Computed values

According to PBEsol, orthorhombic Al6 Cu2 Ru1 [Cmcm] has an energy of formation of -0.21 eV/atom.

According to PBE, Mg2TlAl [F-43m] has an energy of formation of 0.14 eV/atom.

At the LDA level, monoclinic ordered Sn₀.₂₅Ge₀.₇₅O₂ [C2/m] (ε_[001] = -1%, uniaxial) shows a calculated band gap of 1.49 eV.

According to revPBE+D3(BJ), monoclinic Ge1 N4 Si2 [P2₁/m] has a mean electron mass of 0.44 m_e.

According to HSE06, a nanosheet of S1 Se1 Sn1 (remark: doubtful) has an electron affinity of 4.97 eV.

At the PBE level, tetragonal Cd2 Pt1 Zn1 [P4/mmm] (biaxial ε∥ = -3.6%, (001) plane) shows a density of states within about 0.2 eV of the Fermi level of 0.350 states/eV per atom.

At the CHGNet 0.3.0 (machine-learned potential) level, rhombohedral ordered Mg₀.₅Zn₀.₅O [R3̄m] (biaxial ε∥ = +1.2%, (0001) plane) shows a volume of 10.0 Å³/atom.

At the PET-OMAD-S (machine-learned potential) level, C54 TiSi2 [Fddd] (-3% uniaxial strain along [001], other dimensions held) shows an energy relative to the unstrained cell of 16.45 meV/atom and a uniaxial stress, positive in tension of -13.42 GPa.

At the PBE level, MgGeN2 [P3m1] shows a shear modulus (Hill average) of 69.99 GPa, a Young's modulus (Hill average) of 177.5 GPa, an elastic constant C11 of 233.6 GPa, an elastic constant C12 of 88.52 GPa, an elastic constant C13 of 59.08 GPa and an elastic constant C33 of 268.0 GPa.

According to PBE+D3, trigonal ordered CdSe₀.₅Te₀.₅ [P3m1] has a calculated smallest direct gap of 0.221 eV.

According to PBE, orthorhombic Al2 Ga2 N3 P1 [Amm2] (Ama2-type ordering) has an energy of formation of -0.57 eV/atom.

At the PBE+U level, EuIn2IrSn2 [Cmcm] shows a net moment of 0.00 μB/atom.

At the PBE level, orthorhombic O4 V1 W1 [Cmmm] shows a density of states within about 0.2 eV of the Fermi level of 0.442 states/eV per atom, a spin polarisation near the Fermi level of 60.08 % and a largest spin moment on one atom of 1.681 μB.

At the PBEsol level, rhombohedral Ga1 In1 O3 [R3c] (biaxial ε∥ = +0.8%, (112̄0) plane) shows an energy relative to the unstrained cell of 1.031 meV/atom and a mean in-plane stress, positive in tension of 2.139 GPa.

According to PET-OMat-S (machine-learned potential), Mg2SbBr [P-6m2] has a volume of 30.7 Å³/atom.

At the PBE level, tetragonal Al7 Cu3 Ir2 Ru2 [P4mm] (biaxial ε∥ = -2.4%, (100) plane) shows a lattice constant c of 20.25 Å, a density of 8.687 g/cm³, a mean distance to the nearest neighbour of 2.554 Å, a shortest distance from Ir to its first shell of neighbours of 2.548 Å, a longest distance from Ir to its first shell of neighbours of 3.094 Å and a strain normal to the (100) plane of 2.483 %.